At the r2SCAN on HSE06 geometries level, a P–O defect pair ($\mathrm{P_{C}}$–$\mathrm{O_{i}}$) in 4H-carborundum (4H polytype, charge 0, spin 1/2, on the quasi-cubic site of C, about C1 symmetry, nucleus: Si with 4 C at 1.91 to 1.93 Å, 3.18 Å from the atom with the most spin) (remark: this charge is never the stable one; probably depends on the cell's size; sensitive to the k-mesh; the isotropic part lacks core polarization) shows a Fermi-contact hyperfine coupling a for silicon-29 of -49.0 MHz and an A$_{dip}$(²⁹Si) (A∥ = A$_{iso}$ + 2A_dip) of -0.51 MHz.